Simulation summary

Crystal	Case	Method	Remark	Nuclear quadrupole coupling constant C_Q of ⁶⁷Zn [MHz]
amorphous InGaZnO4	Zn atom (bonded to 4 O; 2.27 Å from the defect) at an O vacancy holding one H (charge +1; as H on metal; the missing O was bonded to 1 Ga and 2 Zn; nearest metals Ga at 1.7 Å, Zn at 2.2 Å, Zn at 2.3 Å, Ga at 3.2 Å and Ga at 3.4 Å)	LAK on r²SCAN geometries	such values missed their lab check; a learned potential made the glass; the sign means little, as η is near 1	41.1